Ga3Zn (Pm-3m, no. 221) | r2SCAN | volume-normalised absorption cross-section of a small spherical particle in water over 400–700 nm 1.9 μm²/μm³ | volume-normalised absorption cross-section of a small spherical particle in water over 700–1350 nm 0.59 μm²/μm³
GaAu2Ba (Pnma, no. 62) | r2SCAN | volume-normalised absorption cross-section of a small spherical particle in water over 400–700 nm 20 μm²/μm³ | volume-normalised absorption cross-section of a small spherical particle in water over 700–1350 nm 5.6 μm²/μm³
Zn8Si (I4/mmm, no. 139) | r2SCAN | volume-normalised absorption cross-section of a small spherical particle in water over 400–700 nm 6.4 μm²/μm³ | volume-normalised absorption cross-section of a small spherical particle in water over 700–1350 nm 0.61 μm²/μm³
Mg4ZrAg (P4/mmm) | r2SCAN | volume-normalised absorption cross-section of a small spherical particle in water over 400–700 nm 12 μm²/μm³ | volume-normalised absorption cross-section of a small spherical particle in water over 700–1350 nm 5.0 μm²/μm³
Ti4Mo2Si3C3 (C2/c) | r2SCAN | volume-normalised absorption cross-section of a small spherical particle in water over 400–700 nm 13 μm²/μm³ | volume-normalised absorption cross-section of a small spherical particle in water over 700–1350 nm 6.3 μm²/μm³
Al3Ni2Y (Cmcm, no. 63) | r2SCAN | volume-normalised absorption cross-section of a small spherical particle in water over 400–700 nm 15 μm²/μm³ | volume-normalised absorption cross-section of a small spherical particle in water over 700–1350 nm 6.4 μm²/μm³
AgZr2C (R-3m, no. 166) | r2SCAN | volume-normalised absorption cross-section of a small spherical particle in water over 400–700 nm 19 μm²/μm³ | volume-normalised absorption cross-section of a small spherical particle in water over 700–1350 nm 5.6 μm²/μm³
InBiO4 (Cmmm, no. 65) | r2SCAN | volume-normalised absorption cross-section of a small spherical particle in water over 400–700 nm 7.6 μm²/μm³ | volume-normalised absorption cross-section of a small spherical particle in water over 700–1350 nm 2.7 μm²/μm³
Y8CP3Se4 (R-3m, no. 166) | r2SCAN | volume-normalised absorption cross-section of a small spherical particle in water over 400–700 nm 10 μm²/μm³ | volume-normalised absorption cross-section of a small spherical particle in water over 700–1350 nm 19 μm²/μm³
Ga3NiSc2 (Cm, no. 8) | r2SCAN | volume-normalised absorption cross-section of a small spherical particle in water over 400–700 nm 14 μm²/μm³ | volume-normalised absorption cross-section of a small spherical particle in water over 700–1350 nm 5.7 μm²/μm³
Al2AuPd2 (P4/mbm, no. 127) | r2SCAN | volume-normalised absorption cross-section of a small spherical particle in water over 400–700 nm 18 μm²/μm³ | volume-normalised absorption cross-section of a small spherical particle in water over 700–1350 nm 6.7 μm²/μm³
SnCaSrN (Cmcm, no. 63) | r2SCAN | volume-normalised absorption cross-section of a small spherical particle in water over 400–700 nm 22 μm²/μm³ | volume-normalised absorption cross-section of a small spherical particle in water over 700–1350 nm 4.9 μm²/μm³
Zr3GeCN (P-3m1, no. 164) | r2SCAN | volume-normalised absorption cross-section of a small spherical particle in water over 400–700 nm 18 μm²/μm³ | volume-normalised absorption cross-section of a small spherical particle in water over 700–1350 nm 4.7 μm²/μm³
Bi3ZnTi5 (P6_3/mcm, no. 193) | r2SCAN | volume-normalised absorption cross-section of a small spherical particle in water over 400–700 nm 15 μm²/μm³ | volume-normalised absorption cross-section of a small spherical particle in water over 700–1350 nm 5.3 μm²/μm³
Al2NiHf3C (Fd-3m, no. 227) | r2SCAN | volume-normalised absorption cross-section of a small spherical particle in water over 400–700 nm 16 μm²/μm³ | volume-normalised absorption cross-section of a small spherical particle in water over 700–1350 nm 4.1 μm²/μm³
Au4PtPd (Amm2, no. 38) | r2SCAN | volume-normalised absorption cross-section of a small spherical particle in water over 400–700 nm 21 μm²/μm³ | volume-normalised absorption cross-section of a small spherical particle in water over 700–1350 nm 4.9 μm²/μm³
Ga3AgCa4 (Pmm2, no. 25) | r2SCAN | volume-normalised absorption cross-section of a small spherical particle in water over 400–700 nm 32 μm²/μm³ | volume-normalised absorption cross-section of a small spherical particle in water over 700–1350 nm 5.8 μm²/μm³
CoNb (Cmcm, no. 63) | r2SCAN | volume-normalised absorption cross-section of a small spherical particle in water over 400–700 nm 8.5 μm²/μm³ | volume-normalised absorption cross-section of a small spherical particle in water over 700–1350 nm 3.2 μm²/μm³
Mo5W4Ta (P4/mmm, no. 123) | r2SCAN | volume-normalised absorption cross-section of a small spherical particle in water over 400–700 nm 10 μm²/μm³ | volume-normalised absorption cross-section of a small spherical particle in water over 700–1350 nm 4.1 μm²/μm³
BiZr4AsP2 (P-6m2, no. 187) | r2SCAN | volume-normalised absorption cross-section of a small spherical particle in water over 400–700 nm 14 μm²/μm³ | volume-normalised absorption cross-section of a small spherical particle in water over 700–1350 nm 5.5 μm²/μm³
Mg2Pd5As2 (P4/mmm) | r2SCAN | volume-normalised absorption cross-section of a small spherical particle in water over 400–700 nm 21 μm²/μm³ | volume-normalised absorption cross-section of a small spherical particle in water over 700–1350 nm 4.0 μm²/μm³
GaCuPdCa (R3m, no. 160) | r2SCAN | volume-normalised absorption cross-section of a small spherical particle in water over 400–700 nm 38 μm²/μm³ | volume-normalised absorption cross-section of a small spherical particle in water over 700–1350 nm 4.8 μm²/μm³
CoMgLa2Sb (P4/mmm, no. 123) | r2SCAN+rVV10 | volume-normalised absorption cross-section of a small spherical particle in water over 400–700 nm 12 μm²/μm³ | volume-normalised absorption cross-section of a small spherical particle in water over 700–1350 nm 6.3 μm²/μm³
Sr2P (R-3m) | r2SCAN+rVV10 | volume-normalised absorption cross-section of a small spherical particle in water over 400–700 nm 15 μm²/μm³ | volume-normalised absorption cross-section of a small spherical particle in water over 700–1350 nm 8.1 μm²/μm³